First-principles data

## intermetallic LuAu4 (No. 87), DFT-r2SCAN optimised crystal structure
DFT-PBEsol results
a-axis ρ₀λ figure of merit in the constant-mean-free-path approximation: 16.7 ×10⁻¹⁶ Ω m²
(ρ₀λ)_c, constant mean free path: 15.5 ×10⁻¹⁶ Ω m²
ρλ product (constant mean free path, from the direction-averaged conductivity): 16.3 ×10⁻¹⁶ Ω m²